{"formula": "Si2GeO6", "sg": "C2, #5", "xc": "PBEsol", "remark": "without LO-TO splitting", "top optical phonon [cm-1]": 1098}
{"formula": "lutetium orthoaluminate", "sg": "R32, #155", "xc": "r2SCAN", "remark": "without LO-TO splitting", "top optical phonon [cm-1]": 712}
{"formula": "HgZnTe2", "sg": "P-4m2", "case": "-2.25% uniaxial strain along [110], other dimensions held", "xc": "PBE+D4", "remark": "without LO-TO splitting", "top optical phonon [cm-1]": 154}
{"formula": "AgLiSO4", "sg": "P63, #173", "case": "fixed KLiSO4 cell", "xc": "PBE", "remark": "without LO-TO splitting", "top optical phonon [cm-1]": 1131}
{"formula": "HfZrC2", "sg": "R-3m", "xc": "r2SCAN", "remark": "without LO-TO splitting", "top optical phonon [cm-1]": 689}
{"formula": "In2Ga3AlSb6", "sg": "P3m1, #156", "xc": "r2SCAN", "remark": "without LO-TO splitting", "top optical phonon [cm-1]": 316}
{"formula": "Li6O2ClBr", "sg": "P4/mmm, #123", "case": "+2.4% uniaxial strain parallel to [001]", "xc": "PBEsol+D3(BJ)", "remark": "without LO-TO splitting", "top optical phonon [cm-1]": 616}
{"formula": "BeAu", "sg": "Pm-3m, #221", "xc": "PBE", "remark": "without LO-TO splitting", "top optical phonon [cm-1]": 254}
{"formula": "NbMoCo6", "sg": "P4/mmm, #123", "xc": "PET-OMat-S (machine-learned potential)", "remark": "without LO-TO splitting", "top optical phonon [cm-1]": 246}
{"formula": "NaBi3", "sg": "Pm-3m", "xc": "MACE-MPA-0 (machine-learned potential)", "remark": "without LO-TO splitting", "top optical phonon [cm-1]": 124}
{"formula": "germanium(II) selenide", "case": "two-dimensional crystal", "xc": "PET-OMAD-S (machine-learned potential)", "remark": "without LO-TO splitting", "top optical phonon [cm-1]": 229}
{"formula": "SbGa2PAs2", "sg": "Imm2, #44", "xc": "PBE", "remark": "without LO-TO splitting", "top optical phonon [cm-1]": 293}
{"formula": "ScAl3N4", "sg": "P3m1, #156", "xc": "PBEsol", "remark": "without LO-TO splitting", "top optical phonon [cm-1]": 795}
{"formula": "AuAg4In3", "sg": "P-6m2, #187", "xc": "PET-OMat-S (machine-learned potential)", "remark": "without LO-TO splitting", "top optical phonon [cm-1]": 153}
{"formula": "molybdenum(IV) selenide", "case": "two-dimensional crystal, under an in-plane biaxial strain of -0.5%", "xc": "Stillinger-Weber (force field)", "remark": "without LO-TO splitting", "top optical phonon [cm-1]": 403}
{"formula": "SnGe3O8", "sg": "P2, #3", "case": "uniaxially strained by +2% along [001], zero transverse strain", "xc": "PBEsol", "remark": "without LO-TO splitting", "top optical phonon [cm-1]": 747}
{"formula": "LaYAlGaO6", "sg": "R3, #146", "xc": "PBE", "remark": "without LO-TO splitting", "top optical phonon [cm-1]": 690}
{"formula": "KNaGeF6", "sg": "F-43m, #216", "case": "biaxial ε_∥ = -1.5%, (001) plane", "xc": "PBEsol", "remark": "without LO-TO splitting", "top optical phonon [cm-1]": 608}
{"formula": "Y2CdS4 thiospinel", "case": "(001) biaxial strain, ε_∥ = +1%, ε_⊥ = 0", "xc": "r2SCAN", "remark": "without LO-TO splitting", "top optical phonon [cm-1]": 326}
{"formula": "CGeSi14", "sg": "P-4m2, #115", "xc": "GFN1-xTB (tight binding)", "remark": "without LO-TO splitting", "top optical phonon [cm-1]": 477}
{"formula": "TiTaAl4", "sg": "Imma, #74", "xc": "SevenNet-0 (machine-learned potential)", "remark": "without LO-TO splitting", "top optical phonon [cm-1]": 290}
{"formula": "InAl2Sb3", "sg": "P3m1, #156", "case": "pressurized to 4.5 GPa", "xc": "PBEsol", "remark": "without LO-TO splitting", "top optical phonon [cm-1]": 344}
{"formula": "Hg2SSe", "sg": "P3m1, #156", "xc": "PBEsol", "remark": "without LO-TO splitting", "top optical phonon [cm-1]": 243}
{"formula": "MgFeF4", "sg": "Cmmm, #65", "case": "-2.25% uniaxial strain parallel to [001]", "xc": "PBEsol", "remark": "without LO-TO splitting", "top optical phonon [cm-1]": 513}